Simulation summary

tetragonal Zr2Sn [I4/mmm], (110) surface plane, 13.1 Å film | GAM | work function φ: 3.97 eV
Pt4SSe7 [P3m1], P substituting for Se (site 1 of 7), 1 in 21 | r2SCAN+rVV10+SOC | DOS within ~0.4 eV of EF: 0.176 states/eV per atom
CrIr2 [P-62m], (10-10) surface, 18.5 Å film | DFT-PBEsol | mean NN distance: 2.522 Å | distance between the top and bottom atomic planes of the slab: 16.62 Å | minimum interatomic distance: 2.471 Å
orthorhombic YAlGeO5 [Pbam], Ga dopant on an Al site (GaAl), 1 in 4 | DFT (r2SCAN) | a: 7.257 Å | b-axis length: 8.364 Å | c: 5.638 Å | mean dopant-site bond length (CN = 6): 1.958 Å | relative variation of the volume per atom: 1.028 %